DFT results

N occupying the oxygen site in underdense a-InGaZnO4 (ρ = 5.24 g cm⁻³), original O-site coordination: 1 Zn + 2 In at 2.00, 2.04 and 2.05 Å, respectively by r²SCAN (remark: a learned potential made the glass; not checked against measurements, and a related check on crystals missed; one site in one model) => reaction energy of filling the O vacancy (negative if favourable) (from ½N2, charge 0 when empty and -1 when filled, Fermi level at the conduction band minimum) 0.98 eV, reaction energy of filling the O vacancy (negative if favourable) (from ½N2, charge +2 when empty and -1 when filled, Fermi level at the conduction band minimum) 1.16 eV